formula	symmetry	method	remark	ΔH<sub>f</sub> [eV/atom]
ScCd<sub>2</sub>	I4<sub>1</sub>/amd, #141	DFT (PBE)	-	-0.2
Au<sub>3</sub>AgIn	P3m1, #156	LAK	doubtful: it includes the strain energy of another functional's geometry	0.0
Ta<sub>2</sub>TiMoC<sub>2</sub>	P3m1, #156	DFT (PBEsol)	-	-0.6
Ca<sub>2</sub>BiTaO<sub>6</sub>	I4/m, #87	DFT (PBE)	doubtful: it includes the strain energy of another functional's geometry	-2.5
Y4ZnAs4O	P-43m	DFT (PBEsol)	-	-1.5
Ti<sub>3</sub>Fe<sub>6</sub>Sn<sub>2</sub>C	P-3m1, #164	SevenNet-l3i5 (machine-learned potential)	-	-0.1
NiAgSn<sub>2</sub>Al<sub>2</sub>	P-6m2, #187	PET-OMat-S (machine-learned potential)	-	0.1
LiBaV<sub>2</sub>F<sub>11</sub>	I4/m, #87	PBE+U	-	-3.2
PbGe2SiO8	P3m1	DFT (PBEsol)	-	-1.5
PtPdGeSi	P21/m	r2SCAN meta-GGA	doubtful: it includes the strain energy of another functional's geometry	-0.5
Zr<sub>3</sub>SnO<sub>8</sub>	Pm-3m, #221	r2SCAN+D3(BJ)	-	-3.2
WCr<sub>2</sub>B<sub>3</sub>	Amm2, #38	DFT (PBEsol)	-	-0.5
CsSrF3	Pm-3m	r2SCAN meta-GGA	-	-3.7
TaNbS<sub>5</sub>	P1, #1	DFT (PBE)	doubtful: it includes the strain energy of another functional's geometry	-0.7
Mn<sub>4</sub>Pt<sub>3</sub>Si	C2, #5	DFT (PBE)	-	-0.3
Mn2GaAlGe2	P4mm	DFT (PBEsol)	-	-0.2
CaCNSb	R3m, #160	DFT (PBEsol)	-	0.0
ordered CdSe<sub>0.5</sub>Te<sub>0.5</sub>	C2, #5	PBE+D3	-	-0.5
Hf4CdAlC2	P-6m2	DFT (PBEsol)	doubtful: it includes the strain energy of another functional's geometry	-0.7
Mo2PTe2	R-3m	vdW-DF-cx	doubtful: it includes the strain energy of another functional's geometry	-0.2
Re<sub>2</sub>AuGa	P4/mmm, #123	vdW-DF-cx	doubtful: it includes the strain energy of another functional's geometry	0.5
ordered CoNiGe<sub>0.5</sub>Si<sub>1.5</sub>	Pm, #6	DFT (PBEsol)	doubtful: it includes the strain energy of another functional's geometry	-0.5
Co2NBr	P3m1	DFT (PBEsol)	doubtful	0.1
Ni3Ru	R-3m	r2SCAN meta-GGA	doubtful: it includes the strain energy of another functional's geometry	0.2